Task: estimate the r2SCAN+SOC result for hole carriers in LiNbO3-type zinc metastannate (R3c).
Answer: Seebeck coefficient at 300 K (doping 1e+18 per cm³) 745 μV/K, Seebeck coefficient at 300 K (doping 1e+19 per cm³) 547 μV/K, Seebeck coefficient at 300 K (doping 1e+20 per cm³) 351 μV/K and Seebeck coefficient at 300 K (doping 1e+21 per cm³) 168 μV/K

Q: What does r2SCAN+SOC give for CB electrons in orthorhombic calcium chloride (Pnnm)?
A: The Seebeck coefficient at 300 K (doping 1e+18 per cm³) is -490 μV/K, the Seebeck coefficient at 300 K (doping 1e+19 per cm³) is -295 μV/K, the Seebeck coefficient at 300 K (doping 1e+20 per cm³) is -124 μV/K and the Seebeck coefficient at 300 K (doping 1e+21 per cm³) is -67 μV/K.

Task: estimate the r2SCAN+SOC result for electrons in Mg4V2O9 (P-3c1) (remark: The electrons are so heavy that they may hop rather than move in bands, which the calculation assumes).
Answer: Seebeck coefficient at 300 K (doping 1e+18 per cm³) -769 μV/K, Seebeck coefficient at 300 K (doping 1e+19 per cm³) -570 μV/K, Seebeck coefficient at 300 K (doping 1e+20 per cm³) -372 μV/K and Seebeck coefficient at 300 K (doping 1e+21 per cm³) -177 μV/K

Q: What does r2SCAN+SOC give for hole carriers in As$_4$HfNi$_2$Pd$_2$TiZr (Pm) (remark: The undoped crystal's own electrons and holes change the coefficient by 10 μV/K or more up to 10²⁰ per cm³ at 300 K, up to 10²¹ at 600 K and up to 10²¹ at 900 K, and the second set's often at heavier doping and lower temperature too. Those values, of which some even have their sign reversed, hang on the overlap, and on giving electrons and holes the same relaxation time. r2SCAN can close a real gap. HSE06 gives these bands no gap)?
A: The Seebeck coefficient at 300 K (doping 1e+18 per cm³) is 0 μV/K, the Seebeck coefficient at 300 K (doping 1e+19 per cm³) is 1 μV/K, the Seebeck coefficient at 300 K (doping 1e+20 per cm³) is 13 μV/K and the Seebeck coefficient at 300 K (doping 1e+21 per cm³) is 44 μV/K.

Task: estimate the r2SCAN+SOC result for hole carriers in La$_2$O$_6$RhSc (P2$_1$/c) (remark: The holes are so heavy that they may hop rather than move in bands, which the calculation assumes).
Answer: Seebeck coefficient at 300 K (doping 1e+18 per cm³) 708 μV/K, Seebeck coefficient at 300 K (doping 1e+19 per cm³) 510 μV/K, Seebeck coefficient at 300 K (doping 1e+20 per cm³) 316 μV/K and Seebeck coefficient at 300 K (doping 1e+21 per cm³) 144 μV/K

Q: What does r2SCAN+SOC give for CB electrons in BeHg$_3$S$_4$ (I$\bar{4}$2m) (remark: The undoped crystal's own electrons and holes change the coefficient by 10 μV/K or more up to 10¹⁸ per cm³ at 900 K, and the second set's often at heavier doping and lower temperature too. Those values hang on the gap, and on giving electrons and holes the same relaxation time. r2SCAN usually makes a gap too narrow. HSE06 gives these bands a gap of 1.38 eV)?
A: The Seebeck coefficient at 300 K (doping 1e+18 per cm³) is -221 μV/K, the Seebeck coefficient at 300 K (doping 1e+19 per cm³) is -77 μV/K and the Seebeck coefficient at 300 K (doping 1e+20 per cm³) is -24 μV/K.

Task: estimate the HSE06+SOC result for hole carriers in O$_6$PdSr$_2$Zr (P2$_1$/c).
Answer: Seebeck coefficient at 300 K (doping 1e+18 per cm³) 745 μV/K, Seebeck coefficient at 300 K (doping 1e+19 per cm³) 547 μV/K, Seebeck coefficient at 300 K (doping 1e+20 per cm³) 352 μV/K and Seebeck coefficient at 300 K (doping 1e+21 per cm³) 178 μV/K

Task: estimate the HSE06+SOC result for CB electrons in Na$_2$S$_2$O$_8$ (sodium peroxydisulfate) (P$\bar{1}$) (remark: The electrons are so heavy that they may hop rather than move in bands, which the calculation assumes).
Answer: Seebeck coefficient at 300 K (doping 1e+18 per cm³) -751 μV/K, Seebeck coefficient at 300 K (doping 1e+19 per cm³) -553 μV/K, Seebeck coefficient at 300 K (doping 1e+20 per cm³) -355 μV/K and Seebeck coefficient at 300 K (doping 1e+21 per cm³) -160 μV/K